Calculated properties

## AgCd$_2$Ga [R3m, rhombohedral]
GGA-PBEsol results
remark: without LO-TO splitting
top zone-centre optical mode: 172 1/cm

## Ag$_2$BaSe$_2$ [P$\bar{3}$m1, trigonal], at the lattice parameters of SrAg$_2$Se$_2$
r²SCAN results
remark: without LO-TO splitting
top zone-centre optical mode: 177 1/cm

## CdPdRhZn [F$\bar{4}$3m, cubic], at the lattice parameters of MgRhPdZn
r²SCAN results
remark: without LO-TO splitting
top zone-centre optical mode: 226 1/cm

## ordered In$_{0.25}$Al$_{0.75}$P$_{0.5}$As$_{0.5}$ [Cm, monoclinic]
GGA-PBEsol results
remark: without LO-TO splitting
top zone-centre optical mode: 421 1/cm